First-principles data

crystal, space group, system, method, remark, result
gallium mononitride (GaN), -, "Be dopant on a Ga site adjacent to a Zn dopant on a Ga site, most favourable atomic arrangement for each defect charge", hybrid DFT (HSE06), not checked against measurements, "lowest of the three principal elastic dipole components, charge -1, Fermi level pinned to the VBM (positive = lattice dilation) -8.0 eV; median eigenvalue of Pij for q = -1 and EF = Ev (positive = lattice expansion) -5.2 eV; largest principal value of the elastic dipole tensor in charge state -1 with the Fermi level at the VBM (positive for lattice expansion) -2.7 eV"
amorphous In-Ga-Zn oxide (In:Ga:Zn = 3:2:1), -, "O atom (of a hydroxyl; neighbours In at 2.23 Å (which has 6 O), In at 2.27 Å (6 O), In at 2.27 Å (6 O); H at 0.972 Å; 0.97 Å from the defect) at interstitial H (charge -1; as a hydroxyl; nearest metals In at 2.6 Å, In at 2.6 Å, Ga at 2.7 Å, In at 2.7 Å and Ga at 3.0 Å)", LAK on r²SCAN geometries, "such values missed their lab check; a learned potential made the glass; it may ionize in a larger cell; metals trap two of the electrons, and in HSE06 such forms are almost never as stable as charge +1", nuclear quadrupole coupling constant C_Q of ¹⁷O -5.50 MHz; EFG tensor asymmetry 0.25
"hydroxylated MgO(111), with 13.1 bridging OH per nm²", -, "reaction O-H* + Ti(NMe2)4 → O-Ti(NMe2)3* + HNMe2 (first ligand exchange), 0.91 nm² cell", HSE06-D3(BJ)//r²SCAN+rVV10, r2SCAN+rVV10 missed its lab check on barriers; a higher saddle may lie on the way; crowded by its periodic images, "Ea (from the adsorbed state) 0.89 eV; energy of the activated complex with the isolated reactants taken as zero -0.21 eV; activation barrier for the reverse reaction, starting from the adsorbed products 1.21 eV; maximum rise in energy from any state to a later one on the full reaction and desorption profile 0.89 eV"
monoclinic ZrO2, P21/c, "Cl on O's site next to Hf on Zr's site, charge 0, spin 1/2, on the O site with 3 Zr at a mean 2.09 Å, about C1 symmetry, nucleus: Zr with 7 O at 2.06 to 2.29 Å, 3.12 Å from the atom with the most spin", r²SCAN on HSE06 geometries, "hardly checked against measurements for such a metal; the orbital term is left out, and may be large; the isotropic part lacks core polarization; in a test radical the isotropic part was over 25% off the all-electron value", anisotropic component (A∥ − A_iso)/2 of the ⁹¹Zr hyperfine tensor -6.34 MHz
β-phase Si₃N₄(0001) at coverages of 6.0 NH₂ nm⁻² and 6.0 NH nm⁻², -, "reaction Al-N-H* + SiH2I2 → Al-N-SiH2I* + HI (next cycle's ligand exchange; following N-H* + AlMe3 → N-AlMe2* + CH4 and then N-AlMe2* + NH3 → N-AlMe(NH2)* + CH4 and then N-AlMe(NH2)* + NH3 → N-Al(NH2)2* + CH4; the grafted Al is bonded to one N and two NH2 of the surface), 1.50 nm² surface cell", HSE06-D3(BJ)//r²SCAN+rVV10, the saddle covers only a later part of the step, theoretical E_LUMO − E_HOMO of the thin slab in the TS configuration (surface states counted) 3.79 eV
amorphous In-Ga-Zn oxide (In:Ga:Zn = 2:1:3), -, "O atom (neighbours Zn at 2.10 Å (which has 5 O), In at 2.20 Å (5 O), In at 2.27 Å (5 O), In at 2.33 Å (6 O); 2.66 Å from the defect) at an O vacancy (charge +2; the missing O was bonded to 2 In and 2 Zn; nearest metals Zn at 2.5 Å, Zn at 2.5 Å, In at 2.5 Å, In at 3.0 Å and Zn at 3.1 Å)", r²SCAN with half a core hole, such values missed their lab check; a learned potential made the glass, O K-edge XAS onset shift vs. the same atom in the defect-free structure -0.63 eV; O K-edge NEXAFS centroid shift referenced to the same atom without the defect -0.64 eV
amorphous HfO2 with 6.7 OH per nm², -, "C atom (bonded to 3 H and Si; one of 2 alike) of intact adsorbed SiMe2Cl2, coverage 0.84 per nm²", PBEsol ΔSCF on r²SCAN+rVV10 geometries, "not checked against measurements; one small patch, and a learned potential made the glass; at best metastable, as a reacted form is lower; a bond of the surface opens", core-level C 1s binding-energy shift (relative to C bonded to 3 H and Si in gaseous SiMe2Cl2) -1.61 eV
amorphous Al2O3 on amorphous SiO2, -, "O vacancy with added 2 F (charge 0; 1.8 Å into the amorphous Al2O3 from the interface; nearest its centre are F at 1.1 Å, F at 1.6 Å and Al at 2.0 Å) in a stack", PBEsol on HSE06 geometries, atoms' shifts narrowly missed their lab check; one small model of the interface; includes a wider rearrangement of the stack, initial-state O 1s core-level shift (CLS) in binding energy due to the defect for a single atom at 3.7 Å from its centre (lower in value of 2 inequivalent sites there) 0.12 eV; initial-state O 1s core-level shift (CLS) in binding energy due to the defect for a single atom at 3.7 Å from its centre (higher in value of 2 inequivalent sites there) 0.32 eV; initial-state O 1s XPS shift produced by the defect at a single atomic site 3.9 Å from its center -0.22 eV; initial-state Al 2p XPS shift produced by the defect at a single atomic site 4.0 Å from its center 0.14 eV; initial-state O 1s XPS shift produced by the defect at a single atomic site 4.3 Å from its center 0.10 eV; initial-state O 1s XPS shift produced by the defect at a single atomic site 4.5 Å from its center 0.23 eV
α-cristobalite SiO₂(101) with a single-silanol density of 4.9 nm⁻², -, "reaction Ge-O-H* + Ti(OMe)4 → Ge-O-Ti(OMe)3* + MeOH (next cycle's ligand exchange; following O-H* + GeCl4 → O-GeCl3* + HCl and then O-GeCl3* + H2O → O-GeCl2(OH)* + HCl and then O-GeCl2(OH)* + H2O → O-GeCl(OH)2* + HCl and then O-GeCl(OH)2* + H2O → O-Ge(OH)3* + HCl; the grafted Ge is bonded to one O of the surface), 1.63 nm² surface cell", rev-vdW-DF2//r²SCAN+rVV10, not checked against measurements, "adsorption energy prior to reaction (negative values indicate binding) -1.32 eV; E_rxn (non-interacting reactants to non-interacting products) -0.63 eV; ΔE from infinitely separated reactants to infinitely separated products for the best of the sites tested -0.74 eV; ΔE (separated reactants → adsorbed products, before desorption) -1.27 eV; energy change on desorption of the product molecule (adsorbed → gas) 0.63 eV"
Sb in place of one Mo atom 0.7 Å below the Mo(111) surface, -, Sb relaxes off the site, r²SCAN+rVV10 on rescaled rev-vdW-DF2 geometries, the same calculation in rev-vdW-DF2 missed its lab check on pure metals, "substitution energy of Sb for Mo (Sb referenced to gas-phase SbH₃ minus 3/2 H₂, Mo to solid Mo) -2.22 eV; segregation energy relative to the equivalent site 5.2 Å below the surface (negative if this site is favored) -1.90 eV"
C adatom on the Al-terminated Al₃Ti(110) surface, -, "C coverage 1.4 atoms/nm², lowest-energy site", rev-vdW-DF2, -, perpendicular height of carbon measured from the outermost atoms of the clean surface 0.13 Å; C–Ti NN distance 1.96 Å; C–Al NN distance 2.01 Å; Bader charge on C -2.34 e
c-boron nitride, -, "interstitial Ni, at the energy minimum of the migration path", DFT (r2SCAN), not checked against measurements, lowest principal elastic dipole moment at charge 0 (positive sign: defect expands the lattice) 23.4 eV; median of the three elastic dipole tensor eigenvalues for the defect with charge 0 (positive when the crystal tends to expand) 45.0 eV; maximum eigenvalue of the elastic dipole tensor Pij for q = 0 (positive = expansive) 45.0 eV